Calculated properties

formula  symmetry  case  theory  remark  volume [Å³/atom]
NbW5  Cmmm  -  PET-OMat-S (machine-learned potential)  -  16.5
V3O4  Fd-3m  +1.2% equibiaxial strain in (001)  MS2  doubtful: the cell isn't fully relaxed  10.9
NiCo2Rh  Pmm2  -  PET-OMat-S (machine-learned potential)  -  11.8
CdPbS2  Pmn2_1  -  DFT-PBE  -  27.2
CdPbSSe  P-6m2  at 1.5 GPa  PBE+D3(BJ)  -  30.5
InCuO3  R3m  -1.6% uniaxial deformation along [0001]  DFT-PBEsol  -  11.3
Zr2Hf3C5  R-3m  -  DFT-PBEsol  -  12.4
GeSi3  R3m  +0.75% equibiaxial strain in (0001)  Tersoff (force field)  -  20.9